Calculated properties

crystal	system	functional	remark	C_Q(⁶⁷Zn) [MHz]	quadrupole asymmetry parameter η
a-InZnO (In:Zn = 1:1)	Zn atom (bonded to 4 O at 1.93 to 2.02 Å) (the lower in coupling of 2 such), defect-free, quenched sample 1	DFT-r2SCAN	such values missed their lab check; a learned potential made the glass	-16.6	0.72
a-InGaZnO4 (cooling rate 3 K/ps)	Zn atom (with a share of the trapped electrons; neighbours O at 1.97, 2.04 and 2.12 Å; nearest metal Ga at 2.55 Å; 1.8 Å from the defect) at an O vacancy (charge 0; the missing O was bonded to 2 Ga and 2 Zn; nearest metals Ga at 1.5 Å, Zn at 1.8 Å, Zn at 1.9 Å, Ga at 2.4 Å and Zn at 3.5 Å)	LAK on r2SCAN geometries	such values missed their lab check; a learned potential made the glass	21.6	0.62